Computed values

bare non-crystalline Al2O3, surface O atom (bonded to Al, and to C of the adsorbate; 0.6 Å above the adsorbate-free surface's top heavy atom) beside reacted CF2 (split into CF (on Al and O) and F (on Al)), 0.90 nm⁻² coverage | r2SCAN+rVV10 (remark: one small patch, and a learned potential made the glass; other products may be lower) | O–Al bond length 1.89 Å | O(surface)-C(adsorbate) bond distance 1.23 Å